Calculated properties

## the gas-phase ligand exchange V(N(CH3)2)4 + Si2H6 → VH(N(CH3)2)3 + CH3N(CH3)SiH2SiH3
ωB97X-D3(BJ) results
length of the reacting V–N bond in the first reactant: 1.85 Å
Mayer bond order in reactant 1 of the V–N bond involved in the reaction: 0.95
net charge on the V atom in reactant 1 by Hirshfeld partitioning: 0.43 e
Si–H bond length (reacting bond, second reactant): 1.49 Å
MBO(Si–H) for the reacting bond in the second reactant: 0.95
Hirshfeld charge of the reacting Si atom in the second reactant: 0.2 e